{"compound": "monoclinic hafnium(IV) oxide", "space_group": "P2₁/c, #14", "system": "Sn(Hf)–Al(Hf), in its lowest form at each charge", "method": "DFT (r2SCAN)", "remark": "not checked against measurements", "lowest eigenvalue of the elastic dipole tensor in charge state -1, with the Fermi level at the VBM (positive for lattice expansion) [eV]": -15.2, "P2 (principal elastic dipole components ordered P1 ≤ P2 ≤ P3, positive = expansive), q = -1, EF = E_VBM [eV]": -4.9, "most positive principal value of the elastic dipole tensor for charge state -1, Fermi level pinned at the VBM (positive for an expansive defect) [eV]": 2.9}
{"compound": "gaseous Ga(NH2)(NHtBu)2", "system": "name: amidobis(tert-butylamido)gallium", "method": "ωB97M-V//ωB97X-D3(BJ)", "remark": "the ion is at best metastable", "contribution of gallium 4p atomic orbitals to the molecular orbital holding the excess electron in the relaxed anion [%]": 39, "contribution of nitrogen 2p atomic orbitals to the molecular orbital holding the excess electron in the relaxed anion [%]": 23, "contribution of gallium 4s atomic orbitals to the molecular orbital holding the excess electron in the relaxed anion [%]": 21, "share of the attached electron's orbital in the relaxed anion not accounted for by the isolated atoms' occupied shells [%]": 9, "RMS radius of the excess-electron orbital in the relaxed anion [Å]": 2.3}
{"compound": "α-cristobalite SiO2(101) with 4.9 single silanols per nm²", "system": "band of the O-H stretch of weakly hydrogen-bonded OH bonded to Si (one mode per cell) at the reacting site before the step O-SiMe3* + SiH(NMe2)3 → O-SiH(NMe2)2* + SiMe3(NMe2) (earlier: SiMe3(NMe2) binds at O-H and loses NMe2 as HNMe2), 1.6 nm² cell", "method": "rev-vdW-DF2", "remark": "not checked against measurements", "IIR per cell (E ⊥ surface) [km/mol]": 16}
{"compound": "monoclinic zirconium(IV) oxide", "space_group": "P2₁/c, #14", "system": "Nᵢ center, net spin 0 μB at charge +3 and 1 μB at charge +2", "method": "r2SCAN + one-dimensional multiphonon theory with HSE06 coupling", "remark": "the host also self-traps holes; the repulsion is overstated; such values missed their lab check badly, and real capture can be far faster", "direct non-radiative multiphonon capture cross-section for holes at 300 K, defect initially in charge state +2 [cm²]": 4.7e-21}
{"compound": "protolytic elimination of CH₄ from SiH₃CH₃ + H₂ to form SiH₄ in the gas phase", "method": "transition-state theory with Eckart tunneling on r2SCAN-D4//ωB97X-D3(BJ)", "remark": "the same calculation in ωB97M-V missed its lab check on rates", "base-10 logarithm of the limiting high-pressure rate constant k∞ in cm³ molecule⁻¹ s⁻¹ at 100 °C": -51.0, "base-10 logarithm of the limiting high-pressure rate constant k∞ in cm³ molecule⁻¹ s⁻¹ at 200 °C": -43.1, "base-10 logarithm of the limiting high-pressure rate constant k∞ in cm³ molecule⁻¹ s⁻¹ at 300 °C": -37.7, "base-10 logarithm of the limiting high-pressure rate constant k∞ in cm³ molecule⁻¹ s⁻¹ at 400 °C": -33.9}
{"compound": "CHNH₂* dissociating to NH₂* + CH* on Al/Cu-terminated θ-CuAl₂ (101)", "method": "optB88-vdW//rev-vdW-DF2", "remark": "the same calculation in rev-vdW-DF2 missed its lab check", "intrinsic activation energy of the surface step, from the adsorbed reactant [eV]": 1.05}
{"compound": "one carbon atom introduced into the amorphous Ta₅₀N₃₂O₁₈ structure", "system": "in one cell, at the highest saddle of the easiest endless path, with nearby atoms N 1.46, Ta 2.15, Ta 2.17, Ta 2.26, Ta 2.27, Ta 2.60 Å away", "method": "DFT (r2SCAN)", "remark": "a learned potential made the glass; no mode is imaginary here, as the unstable one also moves the host", "ω_min of the three C vibrational modes in the frozen-host approximation [cm⁻¹]": 352, "frequency of the second-lowest of the three carbon vibrational modes with the host held fixed [cm⁻¹]": 605, "carbon vibrational wavenumber in the fixed host (highest of three modes) [cm⁻¹]": 763}
{"compound": "hafnon (hafnium(IV) silicate)", "system": "F(O)–B(Si), in its lowest form at each charge", "method": "DD-r2SCAN", "remark": "the pair may not be bound; not checked against measurements", "lowest eigenvalue of the elastic dipole tensor in charge state -2, with the Fermi level at the VBM (positive for lattice expansion) [eV]": -2.9, "P2 (principal elastic dipole components ordered P1 ≤ P2 ≤ P3, positive = expansive), q = -2, EF = E_VBM [eV]": 0.4, "most positive principal value of the elastic dipole tensor for charge state -2, Fermi level pinned at the VBM (positive for an expansive defect) [eV]": 7.3}
{"compound": "amorphous-phase ZnSnO₃", "system": "one H2 molecule, at one cell's bottleneck, centred 1.38 Å from the nearest atom of the undisturbed glass, closest contact H to Zn 1.87 Å", "method": "PBE0-D3(BJ) on r2SCAN+rVV10 geometries", "remark": "not checked against measurements; a learned potential made the glass; bonds of the glass change; for the intact gas, which may also react with the glass; the gas reacts beyond the saddle; the energy may include a settling of the glass", "overall permeation barrier along the optimal minimum-energy path (MEP) through the glass, referenced to the isolated gas species [eV]": 1.54, "activation energy for diffusion, from the most stable site to the top of the easiest path through the glass [eV]": 1.31}
{"compound": "beta-Ga2O3", "space_group": "C2/m", "system": "N on O's site next to Sn on Ga's site, charge +1, spin 1/2, on the Ga site with 6 O at a mean 2.00 Å and the O site with 3 Ga at a mean 1.87 Å, about Cs symmetry, nucleus: N with 2 Ga at 1.89 Å and 1 Sn at 2.05 Å, part of the defect and with the most spin", "method": "hybrid DFT (HSE06)", "integrated p spin density inside the atomic PAW sphere [electrons]": 0.572}
{"compound": "amorphous In-Ga-O with In:Ga = 1:5", "system": "Ga atom (neighbours O at 1.81, 1.83, 1.86 and 1.87 Å; nearest metal Ga at 3.02 Å; 2.45 Å from the defect) at interstitial H (charge +1; as a hydroxyl; nearest metals Ga at 2.4 Å, Ga at 2.5 Å, Ga at 2.6 Å, Ga at 3.0 Å and Ga at 3.4 Å)", "method": "r2SCAN ΔSCF", "remark": "not checked against measurements; a learned potential made the glass; without the cell's charged background, about 0.2 eV higher per unit of positive charge", "Ga 2p XPS binding energy shift vs. the mean over Ga atoms in the defect-free film [eV]": 0.17}
{"compound": "α-gallium mononitride", "system": "Mn(Ga)–F(N), charge +1, spin 5/2, about Cs symmetry, nucleus: Ga with 4 N at 1.92 to 1.96 Å, 3.12 Å from the atom with the most spin, mean of 2 alike", "method": "DD-PBE0 on HSE06 geometries", "remark": "the isotropic part lacks core polarization", "Fermi contact term for ⁶⁹Ga [MHz]": 8.17, "anisotropic part (A∥ − a_iso)/2 of the ⁶⁹Ga hyperfine interaction [MHz]": 0.67}